Computed values

| compound | space group | functional | cell volume per atom [Å³/atom] |
|---|---|---|---|
| tetragonal Co₅Al₄ | I4/mmm | r2SCAN | 11 |
| orthorhombic Na₂AgO₂ | Immm | r2SCAN | 15 |
| Ca2Y2O5 | R-3m | r2SCAN | 14 |
| triclinic BaZr₄Si₂ | P1̄ | r2SCAN | 26 |
| orthorhombic sulfur monoxide | P2₁2₁2₁ | r2SCAN+rVV10 | 19 |
| tetragonal Ti₂SiO₆ | P4₂/mnm | r2SCAN+U | 10 |
| CuCoScF7 | P-1 | r2SCAN+U | 12 |
| Ba2NiSeO6 | P63mc | HSE06 | 13 |
| rhombohedral BeMo₂CN₂ | R3m | r2SCAN | 9 |
| monoclinic MnAl₂ | C2/c | r2SCAN | 14 |
| monoclinic TiCF₇ | P2 | r2SCAN+U+rVV10 | 13 |
| Ho2In3 | P4/m | r2SCAN | 25 |